First-principles data

Crystal; Space group; System; Method; Remark; Density of states within about 0.4 eV of the Fermi level [states/eV per atom]
Zr2Sn; P4/nmm, No. 129; point defect Ga(Sn), 1 of 8 replaced; HSE06; -; 0.658
Sc3O; R-3c, No. 167; point defect Lu(Sc), 1 of 24 replaced; r2SCAN; -; 1.015
Hf3Ti2N5; I4/mmm; Pb substituting for Hf (site 2 of 2), 1 in 15; r²SCAN+rVV10; -; 0.382
Ta3Zr3GaBi2; P-62m, No. 189; -; WC; doubtful: the cell's symmetry or starting geometry may have kept it from a lower structure; 0.934